V4Mn3Fe in Pmmm | r2SCAN (remark: may be wrong, to judge by measurements) | average iron spin moment with its induced spin polarisation included: 2.43 Bohr magnetons
Na2Co2MnO6 in C2/m | r2SCAN+U | average manganese spin moment with its induced spin polarisation included: 3 Bohr magnetons
Co2Ga2Sn in P-3m1 | r2SCAN (remark: With all its spins parallel, the crystal lies 4.9 meV per spin above this order in r2SCAN, which is far less than in the model. So its spins don't follow the model, and none of these values can be relied on) | average cobalt spin moment with its induced spin polarisation included: 0.56 Bohr magnetons
V8Mn in I4/mmm | r2SCAN | average manganese spin moment with its induced spin polarisation included: 1.29 Bohr magnetons
ZnNiMnF6 in P-31c | r2SCAN+U | average nickel spin moment with its induced spin polarisation included: 2 Bohr magnetons | average manganese spin moment with its induced spin polarisation included: 5 Bohr magnetons
CrSbSe in P2_1/c | r2SCAN | average chromium spin moment with its induced spin polarisation included: 3 Bohr magnetons
Sr3CrTa2O9 in P-3m1 | r2SCAN | average chromium spin moment with its induced spin polarisation included: 2 Bohr magnetons
Ag2HgIrF8 in P2/m | r2SCAN | average iridium spin moment with its induced spin polarisation included: 1 Bohr magnetons